{"formula": "tetragonal MgIr₂Al₂", "sg": "P4/mbm, no. 127", "xc": "r²SCAN", "mean Bader effective charge QB of Mg [e]": 1.57, "mean Bader effective charge QB of Ir [e]": -2.88, "mean Bader effective charge QB of Al [e]": 2.09}
{"formula": "rhombohedral Ce₅Y₂O₁₃", "sg": "R3m, no. 160", "xc": "r²SCAN", "energy separation between the two highest valence bands [eV]": 0.08}
{"formula": "monoclinic KMnICl₂", "sg": "P2₁/m, no. 11", "xc": "r²SCAN+U+rVV10 shifted to the HSE06 gap", "n (λ = 589 nm, E nearly ⊥ ab)": 1.76, "refractive index at 589 nm for light polarized at 3° to b": 1.77, "principal refractive index at 589 nm (4° from a)": 1.83}
{"formula": "cubic LiY₃S₄", "sg": "Pm-3m, no. 221", "xc": "r²SCAN", "mean Bader effective charge QB of Li [e]": 0.91, "mean Bader effective charge QB of Y [e]": 1.83, "mean Bader effective charge QB of S [e]": -1.60}
{"formula": "orthorhombic Sn₃Sb₂Te", "sg": "Fddd, no. 70", "xc": "r²SCAN+rVV10", "shortest Sn–Sb distance [Å]": 3.03, "shortest Sn–Te distance [Å]": 3.14}
{"formula": "BaGeTeO6", "sg": "P-6c2", "xc": "HSE06", "computed energy gap [eV]": 4.95}
{"formula": "Ra2LuPoO6", "sg": "Fm-3m", "xc": "r²SCAN", "perceptual lightness L*": 43, "a* value": 6, "b* value": 16, "metric chroma C*ab": 17}
{"formula": "orthorhombic CaZnZr₂N₄", "sg": "Cmcm, no. 63", "xc": "r²SCAN shifted to the HSE06 gap", "refractive index at 589 nm for light polarized along a": 3.32, "refractive index at 589 nm for light polarized along b": 3.26, "index of refraction for c-polarized light (589 nm)": 2.89}
{"formula": "tetragonal SrCu₄Sn₂", "sg": "I4/mcm, no. 140", "xc": "r²SCAN", "bulk modulus B0 [GPa]": 84}
{"formula": "monoclinic La₈Zn₂Sn", "sg": "C2/m, no. 12", "xc": "r²SCAN", "average Bader volume of La [Å^3]": 30.3, "average Bader volume of Zn [Å^3]": 30.7, "average Bader volume of Sn [Å^3]": 42.9}
{"formula": "tetragonal La₃YMg₄", "sg": "P4/mmm, no. 123", "xc": "r²SCAN", "unscreened Drude ħω_p [eV]": 2.68, "lowest principal unscreened plasma frequency [eV]": 2.01, "lowest plasmon energy [eV]": 10.58, "−ε1/ε2 at 633 nm": 0.51, "solar absorptance αs (opaque) [%]": 39, "visible transmittance T_vis at a film thickness of 10 nm [%]": 30}
{"formula": "tetragonal RhPt₆Cu", "sg": "P4/mmm, no. 123", "xc": "r²SCAN", "shear modulus of elasticity [GPa]": 86.1, "elastic modulus [GPa]": 232, "Poisson coefficient": 0.35, "volumetric mass density [g/cm3]": 18.9, "modulus of hydrostatic compression [GPa]": 253, "universal elastic anisotropy (AU)": 0.29}
{"formula": "CaCuSn4", "sg": "Cmcm", "xc": "r²SCAN", "shear modulus of elasticity [GPa]": 17.2, "elastic modulus [GPa]": 46.7, "Poisson coefficient": 0.36, "volumetric mass density [g/cm3]": 6.39, "modulus of hydrostatic compression [GPa]": 53.4, "universal elastic anisotropy (AU)": 1.3}
{"formula": "orthorhombic LaRh₂Ga", "sg": "Pmmn, no. 59", "xc": "r²SCAN", "Vzz(La) [×10²¹ V/m²]": 11.8, "asymmetry parameter of the electric field gradient at La": 0.83, "absolute value of the nuclear quadrupole coupling constant of lanthanum [MHz]": 58.7, "highest ν_NQR(La) [MHz]": 11.7, "Vzz(Rh) [×10²¹ V/m²]": -5.64, "asymmetry parameter of the electric field gradient at Rh": 0.85}
{"formula": "tetragonal MgNi₃Al₂", "sg": "P4/mmm, no. 123", "xc": "r²SCAN", "reflectance at a wavelength of 450 nm [%]": 49, "reflectance at a wavelength of 550 nm [%]": 43, "reflectance at a wavelength of 633 nm [%]": 48, "reflectance at a wavelength of 650 nm [%]": 51}
{"formula": "orthorhombic LaZn₂GaGe", "sg": "Imm2, no. 44", "xc": "r²SCAN", "La 5d contribution to N(EF) in states per eV per La atom": 0.32, "La 4f contribution to N(EF) in states per eV per La atom": 0.10, "Zn 3d contribution to N(EF) in states per eV per Zn atom": 0.006, "Ga 4s contribution to N(EF) in states per eV per Ga atom": 0.056, "Ga 4p contribution to N(EF) in states per eV per Ga atom": 0.17, "Ge 4s contribution to N(EF) in states per eV per Ge atom": 0.019}
{"formula": "monoclinic CaLa₂CoO₆", "sg": "P2₁/c, no. 14", "xc": "r²SCAN+U", "depth of the opposite-spin VBM below the overall VBM [eV]": 0.21, "E_CBM(opposite spin) − E_CBM [eV]": 0.00}
{"formula": "monoclinic SrEu₂UO₆", "sg": "P2₁/c, no. 14", "xc": "r²SCAN", "resistivity–mean free path product along the worst axis [×10⁻¹⁶ Ω m²]": 247, "degree of spin polarization of the current [%]": 100}
{"formula": "tetragonal Pd₂Pt₃", "sg": "I4/mmm, no. 139", "xc": "r²SCAN", "ε″ (interband, 0.5 eV)": 100, "ε″ (interband, 0.75 eV)": 64, "ε″ (interband, 1 eV)": 47, "ε″ (interband, 1.25 eV)": 37, "ε″ (interband, 1.5 eV)": 31, "ε″ (interband, 2 eV)": 19}
{"formula": "tetragonal NbRh₂Ir", "sg": "P4/mmm, no. 123", "xc": "r²SCAN", "ε″ (interband, 3 eV)": 39, "ε″ (interband, 5 eV)": 9.4}
{"formula": "Na3Ni2ScO6", "sg": "C2/m", "xc": "r²SCAN+U", "average Bader volume of Na [Å^3]": 7.6, "average Bader volume of Ni [Å^3]": 8.0, "average Bader volume of Sc [Å^3]": 8.2, "average Bader volume of O [Å^3]": 13.1}
{"formula": "hexagonal Hf₄InGeN₂", "sg": "P-6m2, no. 187", "xc": "r²SCAN", "remark": "metallic, and in good metals electrons carry most of the heat", "electronic thermal conductivity LσT at 300 K (Wiedemann–Franz) [W/mK]": 22, "Pugh's ductility index (B/G)": 1.84, "longitudinal wave speed cL [km s⁻¹]": 4.87, "transverse sound velocity [km s⁻¹]": 2.73, "mean sound velocity vm [km s⁻¹]": 3.04, "TD [K]": 360, "amorphous limit of the lattice thermal conductivity [W/mK]": 0.91}
{"formula": "trigonal Rb₃BiNp₂O₉", "sg": "P-3m1, no. 164", "xc": "r²SCAN", "effective mass of electrons [mₑ]": 3.90}
{"formula": "trigonal KAgTeCl₆", "sg": "P312, no. 149", "xc": "r²SCAN+rVV10", "occupation n_5p per Te atom": 2.6, "occupation n_3p per Cl atom": 5.5, "occupied Cl 3p band centre relative to the VBM [eV]": -2.49}